{"compound": "rutile SnO2", "space_group": "P4_2/mnm, tetragonal", "system": "tantalum–zinc complex (Ta_Sn–Zn_Sn), charge 0, spin 1/2, about Cs symmetry, nucleus: Sn with 6 O at 2.01 to 2.08 Å, 4.7 Å from the atom with the most spin", "method": "PBEsol on HSE06 geometries", "remark": "the isotropic part lacks core polarization", "isotropic ¹¹⁹Sn hyperfine coupling a [MHz]": 32.7, "axial ¹¹⁹Sn hyperfine coupling b (A∥ = a + 2b) [MHz]": 0.39}